First-principles data

Task: estimate the LAK on r2SCAN+rVV10 geometries result for 2H-MoSe2 (P63/mmc) substitutionally doped with carbon to 6.7×10²⁰ cm⁻³ (2.08% of the selenium sites) (bulk layered crystal, periodic array of neutral dopants, at the undoped r2SCAN+rVV10 lattice, no spin-orbit coupling) (remark: not checked against measurements).
Answer: energy of the conduction valley at 0.25 of the way from K to H relative to the band edge in the undoped host 0.172 eV, change on doping in the energy of the conduction valley at 0.25 of the way from K to H relative to the band edge -0.024 eV, depth of the K valence valley below the VBM, undoped host 0.313 eV and change on doping in the depth of the valence valley at K below the valence band edge -0.140 eV

Task: estimate the r2SCAN + transition-state theory result for interstitial H in amorphous In-Si oxide (In:Si = 14:1) (152-atom sample no. 2) (remark: a learned potential made the glass; not checked against measurements).
Answer: DH/DD at 100 °C 1.8, DH/DD at 200 °C 1.5, DH/DD at 300 °C 1.4 and DH/DD at 400 °C 1.4

Task: estimate the optB88-vdW//rev-vdW-DF2 result for ZrCpCl3* + AlI3* → ZrCpCl2* + AlClI3* over the Al-terminated D0₂₃-ZrAl3(110) slab (remark: this method puts whole depositions too far uphill).
Answer: surface reaction energy ΔE, each adsorbate in its own cell 0.50 eV

Task: estimate the r2SCAN result for an O atom (bonded to 3 In and 1 Ga; 3.64 Å from the defect) at an O vacancy holding two H (charge +2; as one H on metal and a hydroxyl; the missing O was bonded to 2 In and 2 Ga; nearest metals Ga at 1.9 Å, In at 2.2 Å, In at 2.3 Å, Ga at 3.3 Å and Ga at 3.5 Å) in amorphous indium gallium oxide with an atomic In:Ga ratio of 2:1 (remark: not checked against measurements; a learned potential made the glass; without the cell's charged background, about 0.2 eV higher per unit of positive charge; with the core hole its sign may differ).
Answer: initial-state O 1s binding energy relative to the average for oxygen in the defect-free film 0.41 eV and initial-state oxygen 1s core-electron binding energy minus that of the same atom without the defect 0.08 eV

Task: estimate the PBEsol ΔSCF on r2SCAN+rVV10 geometries result for a Cl atom (bonded to Si, and to Mo of the surface; one of 2 alike) of intact adsorbed SiMeCl3 on clean Mo(110) (coverage 0.89 per nm²) (remark: not checked against measurements; at best metastable, as a reacted form is lower).
Answer: core-level Cl 2p3/2 binding-energy shift (relative to Cl bonded to Si in gaseous SiMeCl3, after adding the adsorbate-free surface's work function) -1.01 eV

Task: estimate the ωB97M-V//ωB97X-D3(BJ) result for the gas-phase ion-pair formation e⁻ + Ni(NMe2)2 → Ni(NMe2)⁻ + NMe2⁺ (rearranged) + e⁻ (remark: not checked against measurements; a ground state's spin is unsure).
Answer: thermochemical threshold at 0 K 7.78 eV

Q: What does r2SCAN + harmonic transition-state theory give for interstitial oxygen (O_i) diffusion in rhenium in P63/mmc, no. 194 (in the fastest direction, along [001]) (remark: this method missed its lab check on diffusivities; reaching this path from the most stable site may cost more)?
A: The base-10 logarithm of the diffusivity D (m²/s) at 100 °C is -23.0, the base-10 logarithm of the diffusivity D (m²/s) at 400 °C is -15.6, the base-10 logarithm of the diffusivity D (m²/s) at 800 °C is -12.2, the Arrhenius activation energy Ea of diffusion at 400 °C is 1.23 eV and the log₁₀ of the diffusivity prefactor in m²/s at 400 °C is -6.4.

Task: estimate the r2SCAN+rVV10 result for Sc,V:HfO2, orthorhombic Pbcn, 9.38% Sc + 9.38% V on cation sites (stress-free, one quasi-random Hf26Sc3V3O64 cell).
Answer: volume per cation site 35.61 Å3

Q: What does HSE06 give for Hf on Al's site next to S on N's site in wurtzite AlN in P63mc (in its lowest form at each charge) (remark: not checked against measurements)?
A: The formation energy change ΔE_form of the defect in charge state 0 for a -1.5% hydrostatic change in cell volume is 425 meV, the formation energy change ΔE_form of the defect in charge state 0 for a +1.5% hydrostatic change in cell volume is -412 meV, the formation enthalpy change of the defect in charge state 0 with -2% equibiaxial strain in the (001) plane is 863 meV, the formation enthalpy change of the defect in charge state 0 with +2% equibiaxial strain in the (001) plane is -844 meV, the formation energy at -1% strain under [100] uniaxial stress relative to the unstrained crystal, charge state 0, energetically most favourable orientation is 149 meV and the formation energy at +1% strain under [100] uniaxial stress relative to the unstrained crystal, charge state 0, energetically most favourable orientation is -155 meV.

Q: What does r2SCAN on r2SCAN+rVV10 geometries give for the reaction Si-O + H2 → Si-H + H-O of one molecule with one Si-O bond in amorphous-phase MgSiO3 (at one 1.63 Å bond picked as typical, with the attacked Si bonded to 4 O, and the leaving O to 1 Si and 2 Mg at angles of 117° and 125° to the bond) (remark: barely checked against measurements; a learned potential made the glass; other bonds change too; probably about 0.2 eV too low, to judge by coupled cluster on molecules; the search is unsure in glasses with a metal; the highest of 3 saddles; a higher saddle may lie on the way)?
A: The transition-state energy relative to the gas-phase molecule and pristine glass is 2.60 eV.

Q: What does r2SCAN+rVV10 give for one Al atom adsorbed on the Ir(111) slab with an applied equibiaxial tensile strain of 3% (remark: not checked against measurements; the program warned about an electronic state)?
A: The minimum activation energy for surface diffusion by hopping is 0.363 eV.

Q: What does RPBE//rev-vdW-DF2 give for the reaction SiIOCH(CH2N(CH3)2)(CH3)* → dmap* + SiI* on Ni/Si-terminated NiSi(010) (axes b < a < c) (dmap: 1-dimethylamino-2-propoxide) (remark: the saddle has no imaginary mode on a rigid slab)?
A: The ETS − EIS, with the adsorbed reactant as initial state is 0.19 eV.